Simulation summary

With HSE06+D3(BJ), we obtain for a sheet of GeAsSe an electron affinity of 3.4 eV.
With GGA-PBE, we obtain for a nanosheet of AgBiCl4 an electron affinity of 4.5 eV.
Calculations on a nanosheet of germanium(IV) selenide with SCAN yield an electron affinity of 4.2 eV.
Calculations on a nanosheet of HfSO4 with revPBE yield an electron affinity of 4.7 eV.